Calculated properties

Calculations on LiPd$_2$Ti (Fm-3m, no. 225) with DFT-r2SCAN yield a magnetic moment of 0.00 μ_B/atom. With an optimally tuned hybrid with spin-orbit coupling, we obtain for BaPbSe$_2$SnTe (P3m1, no. 156) a theoretical VBM–CBM gap of 1.08 eV. Calculations on the (0001) surface plane of Fe$_2$Ge (P-3m1, no. 164) (slab: large) with BEEF-vdW, on RPBE's structures yield a H adsorption energy (BEEF-vdW) of -0.62 eV, a Cl adsorption energy (BEEF-vdW) of -1.46 eV and a ΔE_H* − ΔE_Cl* from BEEF-vdW of 0.84 eV. With DFT-r2SCAN, we obtain for the (100) surface of Y2CO (I41/amd) (remark: on (100), N next to Y, H to C) an E$_{ads}$(dissociated NH$_3$, adjacent fragments, r2SCAN) of -1.72 eV. With DFT-r2SCAN, we obtain for ScTiN (R-3m) an average volume per atom of 14.0 Å3/atom. With DFT-r2SCAN, we obtain for Chevrel-phase MgMo$_3$Se$_4$ (P-1, no. 2) a ρ$_{calc}$ of 6.38 g cm⁻³, an energy above the convex hull of competing phases of 18 meV/atom and a cohesive energy (E$_{coh}$) of 4.36 eV per atom. Calculations on Ag$_{11}$O$_{36}$V$_{12}$ (C2, no. 5) with DFT-r2SCAN (remark: the magnetic order is undecided) yield a magnetic moment of 0.01 μ_B/atom. Calculations on In$_6$S$_7$ (P2$_1$/m, no. 11) with a search for surface states (r2SCAN) (remark: may differ on a face or cut of like energy) yield a theoretical extent of unoccupied surface states into the band gap of 0.02 eV, a theoretical extent of occupied surface states into the band gap of 0.00 eV and a theoretical combined extension of occupied and unoccupied surface states into the gap of 0.02 eV. Calculations on N$_5$TeZr$_4$ (P-3m1, no. 164) with DFT-PBEsol yield a magnetic moment of 0.00 μ_B/atom. Calculations on ScIn2W2N4 (R-3m) with r2SCAN+rVV10 yield an average volume per atom of 13.0 Å3/atom. Calculations on AlGaGeRu$_2$ (I4mm, no. 107) with DFT-r2SCAN yield a modulus of elasticity in shear of 118 GPa and an elastic modulus (E) of 297 GPa. Calculations on H in an interstitial position (H$_\text{i}$) in Mg$_{14}$ScY (F-43m, no. 216) with DFT-r2SCAN yield an E$_b$ of one added H atom of 1.13 eV, a relaxation volume of one H interstitial of 0.8 Å3 and a net cell magnetic moment change ΔM for one added H atom of -0.09 Bohr magnetons.